First-principles data

Zr3O3N2 [Cmcm] / r²SCAN / mean onsite force constant of the zirconium atoms 339 N/m / mean onsite force constant of the oxygen atoms 189 N/m / mean onsite force constant of the nitrogen atoms 265 N/m
Cr<sub>2</sub>F<sub>7</sub> [Imma] / r2SCAN+U / mean onsite force constant of the chromium atoms 506 N/m / mean onsite force constant of the fluorine atoms 164 N/m
C15 Ru<sub>2</sub>Th / r²SCAN / mean onsite force constant of the thorium atoms 104 N/m / mean onsite force constant of the ruthenium atoms 106 N/m
LiBO<sub>4</sub>H<sub>4</sub> [Pbca] / r²SCAN / mean onsite force constant of the lithium atoms 81 N/m / mean onsite force constant of the hydrogen atoms 263 N/m / mean onsite force constant of the boron atoms 542 N/m / mean onsite force constant of the oxygen atoms 471 N/m
hP12-WB<sub>2</sub> [P6<sub>3</sub>/mmc] / r²SCAN / mean onsite force constant of the tungsten atoms 336 N/m / mean onsite force constant of the boron atoms 272 N/m
V<sub>3</sub>Mn<sub>2</sub>O<sub>8</sub> [C2/m] / r2SCAN+U / mean onsite force constant of the manganese atoms 120 N/m / mean onsite force constant of the vanadium atoms 359 N/m / mean onsite force constant of the oxygen atoms 208 N/m
V<sub>4</sub>Ba<sub>3</sub>O<sub>13</sub> [C2/c] / r²SCAN / mean onsite force constant of the barium atoms 83 N/m / mean onsite force constant of the vanadium atoms 813 N/m / mean onsite force constant of the oxygen atoms 246 N/m
BaMn<sub>3</sub>P<sub>4</sub>O<sub>14</sub> [P2<sub>1</sub>/c] / r2SCAN+U / mean onsite force constant of the barium atoms 95 N/m / mean onsite force constant of the manganese atoms 133 N/m / mean onsite force constant of the phosphorus atoms 1009 N/m / mean onsite force constant of the oxygen atoms 348 N/m
SnZnAg<sub>2</sub>TeS<sub>3</sub> [Cm] / r2SCAN+rVV10 / mean onsite force constant of the silver atoms 50 N/m / mean onsite force constant of the zinc atoms 94 N/m / mean onsite force constant of the tin atoms 195 N/m / mean onsite force constant of the tellurium atoms 114 N/m / mean onsite force constant of the sulfur atoms 130 N/m
double perovskite IrCoLa<sub>2</sub>O<sub>6</sub> / r2SCAN+U / mean onsite force constant of the lanthanum atoms 156 N/m / mean onsite force constant of the cobalt atoms 168 N/m / mean onsite force constant of the iridium atoms 581 N/m / mean onsite force constant of the oxygen atoms 156 N/m
Pr<sub>4</sub>Na<sub>2</sub>O<sub>2</sub>Cl<sub>9</sub> [P2<sub>1</sub>/m] / r²SCAN / mean onsite force constant of the sodium atoms 26 N/m / mean onsite force constant of the praseodymium atoms 162 N/m / mean onsite force constant of the oxygen atoms 155 N/m / mean onsite force constant of the chlorine atoms 55 N/m
rock-salt BaO [Fm-3m] / r²SCAN / mean onsite force constant of the barium atoms 85 N/m / mean onsite force constant of the oxygen atoms 53 N/m